DFT results

Calculations on a neutral vacant iron site (Va_Fe) in Fe4Ni3Pt [P4/mmm, No. 123] (relative to the pure elements, supercell of 32 atoms) with PET-OMat-S (machine-learned potential) yield a formation energy E_f of 1.7 eV.
With rVV10, we obtain for a neutral vacant sulfur site (Va_S) (site 1 of 7) in S7SeVW3 [Pm, No. 6] (relative to the pure elements, supercell of 24 atoms) a formation energy E_f of 3.1 eV.
With GGA-PBEsol, we obtain for neutral antisite zinc on the gallium sublattice (Zn_Ga) (site 1 of 3) in Ca2Cu3Ga4Zn [P-4m2, No. 115] (relative to the pure elements, supercell of 30 atoms) a formation energy E_f of 0.4 eV.
With r²SCAN, we obtain for neutral antisite gallium on the phosphorus sublattice (Ga_P) (site 1 of 6) in Al2Ga3InP6 [Pmm2, No. 25] (relative to the pure elements, supercell of 24 atoms) a formation energy E_f of 2.9 eV.
With r²SCAN, we obtain for a neutral As vacancy (next to 3 Au and 6 Ca) in CaAuAs [P31m] (27-atom cell, from the pure elements) a formation energy E_f of 2.5 eV.
With PET-OMat-S (machine-learned potential), we obtain for a neutral vacant tellurium site (Va_Te) (site 4 of 5) in Cd4HgTe5 [Cm, No. 8] (relative to the pure elements, supercell of 30 atoms) a formation energy E_f of 1.6 eV.
With BLYP, we obtain for a neutral Sb vacancy (site 1 of 3) in InGa4P2Sb3 [R3m] (30-atom cell, from the pure elements) (remark: doubtful: it includes the strain energy of another functional's geometry) a formation energy E_f of 1.2 eV.
Calculations on a neutral vacant oxygen site (Va_O) (site 4 of 4) in Ge3O8Ti [P2/m, No. 10] (relative to the pure elements, supercell of 48 atoms) with r2SCAN+D3(BJ) yield a formation energy E_f of 5.5 eV.